{"formula": "HoIr₃B", "sg": "Pm3̄m, #221", "xc": "DFT (r2SCAN)", "cell volume per atom [Å³/atom]": 15}
{"formula": "Ti3MoN5", "sg": "P21/m", "xc": "DFT (r2SCAN)", "cell volume per atom [Å³/atom]": 10}
{"formula": "TaNb2N5", "sg": "Cmc21", "xc": "r²SCANh", "net magnetic moment μ [Bohr magnetons per atom]": 0.0}
{"formula": "LuAg₃Br₆", "sg": "P2/c, #13", "case": "spin-restricted", "xc": "r²SCAN+rVV10", "cell volume per atom [Å³/atom]": 28}
{"formula": "VB₂O₄", "sg": "P2₁/c, #14", "xc": "r²SCAN+U", "cell volume per atom [Å³/atom]": 8}
{"formula": "BaY₂S₄(113) surface", "sg": "P4̄m2, #115", "xc": "r²SCAN+rVV10", "surface energy per unit area [J/m^2]": 0.8}
{"formula": "Au₂RuO₆", "sg": "C2/m, #12", "xc": "DFT (r2SCAN)", "computed min. direct gap [eV]": 0.19}
{"formula": "Sc₄GeS₃", "sg": "I4/mmm, #139", "xc": "DFT (r2SCAN)", "computed bandgap energy [eV]": 0.0}
{"formula": "magnesium oxide", "sg": "I4/m, #87", "xc": "r²SCAN+rVV10", "density [g/cm3]": 2.50, "atomization energy per atom [eV atom⁻¹]": 5.17, "experimental value": "MgO (Fm-3m): cohesive energy 1000 kJ/mol (not a direct heat of vaporisation); MgO (periclase, Fm-3m): density 3.58 g/cm³ (298 K)"}
{"formula": "CoTi2WN5", "sg": "Cm", "xc": "hybrid DFT (HSE06)", "maximum local magnetic moment [μ_B]": 2.11, "magnetisation μ0M [T]": 0.00, "energy of the lowest non-ferromagnetic order relative to the ferromagnetic state [meV per magnetic atom]": -49}
{"formula": "SbI₂Cl", "sg": "P1, #1", "xc": "HSE06, with r²SCAN's spin-orbit correction", "computed band gap Eg in the photovoltaic cell [eV]": 2.58}
{"formula": "Na2MgMoO4", "sg": "Pmn21", "xc": "DFT (r2SCAN)", "computed min. direct gap [eV]": 1.48}
{"formula": "CaAl₂F₈", "sg": "P2₁/m, #11", "xc": "DFT (r2SCAN)", "shear modulus G [GPa]": 54.9, "modulus of elasticity [GPa]": 128}
{"formula": "Ti₂V₃P₅", "sg": "P6̄m2, #187", "xc": "r²SCAN+rVV10", "maximum local magnetic moment [μ_B]": 1.28, "magnetisation μ0M [T]": 0.00, "modulus of the electron spin polarization P(EF) [%]": 0.00, "energy of the lowest non-ferromagnetic order relative to the ferromagnetic state [meV per magnetic atom]": -78}
{"formula": "Li₄Ni₃Pd₃Nb₂O₁₆", "sg": "C2/m, #12", "xc": "r²SCAN+U", "enthalpy of formation [eV atom⁻¹]": -1.7}
{"formula": "HfWO5", "sg": "P-1", "xc": "DFT (r2SCAN)", "density [g/cm3]": 8.09, "energy relative to competing phases [meV/atom]": 18, "atomization energy per atom [eV atom⁻¹]": 7.01}
{"formula": "Cs₂Ni₃F₈", "sg": "C2/m, #12", "xc": "r²SCAN+U", "shear modulus G [GPa]": 15, "modulus of elasticity [GPa]": 40}
{"formula": "Zn₄GeSb₄", "sg": "P4̄3m, #215", "xc": "r²SCAN+D4", "enthalpy of formation [eV atom⁻¹]": 0.1}
{"formula": "CoBe2Si", "sg": "Fm-3m", "xc": "DFT (r2SCAN)", "enthalpy of formation [eV atom⁻¹]": 0.0}
{"formula": "Ba₂Sm₂ZnNiMnFeO₁₀", "sg": "P4̄m2, #115", "xc": "r²SCANh", "remark": "4f levels left out", "computed bandgap energy [eV]": 2.5}
{"formula": "Sb3Te5", "sg": "P2/c", "xc": "r²SCAN+rVV10", "density [g/cm3]": 6.27, "energy relative to competing phases [meV/atom]": 14, "atomization energy per atom [eV atom⁻¹]": 2.72}
{"formula": "In₂SiO₅", "sg": "C2/c, #15", "xc": "DFT (r2SCAN)", "cell volume per atom [Å³/atom]": 12}
{"formula": "NaLiSrS₂", "sg": "P3m1, #156", "xc": "r²SCAN+rVV10", "enthalpy of formation [eV atom⁻¹]": -1.8}
{"formula": "Sr3RhO5", "sg": "P21/m", "xc": "DFT (r2SCAN)", "remark": "the magnetic order is undecided", "maximum local magnetic moment [μ_B]": 0.53, "magnetisation μ0M [T]": 0.09, "modulus of the electron spin polarization P(EF) [%]": 100}